{"formula": "O vacancy with added 2 H near the interface of nitrided SiO2 on the polar faces of 4H-SiC", "case": "0.9 Å into the amorphous SiO2 from interface 1, the Si face, (0001), of 4H-SiC against nitrided SiO2", "xc": "DFT-r2SCAN", "remark": "one site in one model; one charge is only metastable; the same calculation in HSE06 missed its lab check", "Fermi level above the 4H-SiC VBM at which charge states +1 and 0 have equal formation energy [eV]": -0.64}